DFT results

| Formula | Symmetry | System | Method | Remark | Result |
|---|---|---|---|---|---|
| Mn3Co4Ge | P4/mmm | - | SevenNet-l3i5 (machine-learned potential) | doubtful: it relaxed to a cell whose proportions differ from the given one's by over 8% | lowest optical phonon at the zone centre (negative if imaginary) 92.78 cm⁻¹ |
| MnPt$_2$Pd$_8$ intermetallic | C2/m | FM state | DFT (r2SCAN) | - | density of states within about 0.4 eV of the Fermi level 1.149 states/eV per atom; spin polarisation near the Fermi level -10.68 %; largest spin moment on one atom 4.273 μB |
| Ni$_2$Pd$_4$Cu$_3$In$_3$ intermetallic | P3m1 | P = 3 GPa | DFT (r2SCAN) | - | lattice constant a 4.338 Å; lattice constant c 10.62 Å; density 10.34 g/cm³; mean distance to the nearest neighbour 2.569 Å; shortest distance from Pd to its first shell of neighbours 2.564 Å; longest distance from Pd to its first shell of neighbours 3.219 Å |
| ZrPt$_6$Cu intermetallic | P4/mmm | P = 4 GPa | optPBE-vdW | - | reflectance at 589 nm 61.62 %; refractive index at 589 nm 4.642; extinction coefficient at 589 nm 4.067; refractive index at 193 nm 1.369; extinction coefficient at 193 nm 1.883 |
| Ru$_3$PtPdNi$_7$ intermetallic | Fmmm | - | DFT (PBEsol) | - | volume 11.9 Å³ per atom |
| Co$_2$PtNi$_9$ intermetallic | P4/mmm | - | v2-sregTM | - | magnetic moment 0.82 μB per atom |
| hafnium cobalt silicide Hf$_2$Co$_3$Si | P6$_3$/mmc | - | hybrid DFT (HSE06) | - | formation energy -0.31 eV per atom |
| WTiTe4 | Cm | - | r2SCAN-L | doubtful: it includes the strain energy of another functional's geometry | formation energy -0.32 eV per atom |
| lanthanum aluminum tungsten oxide LaAlWO$_6$ | P312 | - | evGW@r2SCAN | - | computed band gap 5.62 eV |
| lead tin titanium oxide Pb$_2$SnTiO$_6$ | P4/mmm | - | MACE-MPA-0 (machine-learned potential) | - | volume 13.2 Å³ per atom |
| TaS2 | - | sheet | SevenNet-0 (machine-learned potential) | - | lowest optical phonon at the zone centre (negative if imaginary) 125.6 cm⁻¹ |
| CaYCu2Ga4 | Amm2 | - | DFT (PBEsol) | - | density of states within about 0.2 eV of the Fermi level 0.296 states/eV per atom |